{"formula": "intermetallic PtInGa", "sg": "#216", "xc": "WC", "remark": "doubtful: it includes the strain energy of another functional's geometry", "mixing enthalpy with respect to Fm-3m PtIn2 and Fm-3m PtGa2 [meV per atom]": 53.57}